We ran r2SCAN+D3(BJ)-ATM on substitutional magnesium on the iridium site in D019 WIr3 (1 in 18) and found that its electronic DOS in a window of about ±0.4 eV centered on the Fermi energy is 0.540 states/eV per atom.
We ran optB88-vdW on substitutional copper on the palladium site in YPt5Pd2 (Pbam) (1 in 8) and found that its electronic DOS in a window of about ±0.4 eV centered on the Fermi energy is 0.991 states/eV per atom.
When substitutional gold on the palladium site in HfPdCuIn (F-43m) (1 in 8) is calculated with r²SCAN, the electronic DOS in a window of about ±0.4 eV centered on the Fermi energy is 0.339 states/eV per atom.
When Ca2Au3Sn2 (C2/m) is calculated with GAM, the electronic DOS in a window of about ±0.4 eV centered on the Fermi energy is 0.342 states/eV per atom.
When W2Ir9Ni (P4/mmm) is calculated with r2SCAN+rVV10, the electronic DOS in a window of about ±0.4 eV centered on the Fermi energy is 0.686 states/eV per atom.
We ran r²SCAN on Nb5Ni4P4 (P-1) and found that its electronic DOS in a window of about ±0.4 eV centered on the Fermi energy is 0.458 states/eV per atom.
When MgIrP (Pnma) is calculated with LDA, the electronic DOS in a window of about ±0.4 eV centered on the Fermi energy is 0.329 states/eV per atom.
When substitutional palladium on the nickel site (next to 6 Al and 6 Ni) in Ni5Al3 (Cmmm) (1 in 20) is calculated with r2SCAN+rVV10, the electronic DOS in a window of about ±0.4 eV centered on the Fermi energy is 0.430 states/eV per atom.
We ran v2-sregTM on substitutional arsenic on the germanium site (site 1 of 3) in La2Ni3AlGe4 (C222) (1 in 12) and found that its electronic DOS in a window of about ±0.4 eV centered on the Fermi energy is 0.428 states/eV per atom.
We ran vdW-DF2 on a neutral Fe-on-Al antisite in Fe6Al2B (P-62m) (27-atom cell) and found that its electronic DOS in a window of about ±0.4 eV centered on the Fermi energy is 0.914 states/eV per atom, its spin polarization ratio near the Fermi energy is -23.85 %, its total magnetic moment per cell is 35.74 μB and its largest local spin magnetic moment μ_spin is 2.097 μB.
When Ti5Ir6Zn (Immm) is calculated with optPBE-vdW, the electronic DOS in a window of about ±0.4 eV centered on the Fermi energy is 0.718 states/eV per atom.
We ran HSE on Sc4AsTe3 (Cmmm) and found that its electronic DOS in a window of about ±0.4 eV centered on the Fermi energy is 0.430 states/eV per atom.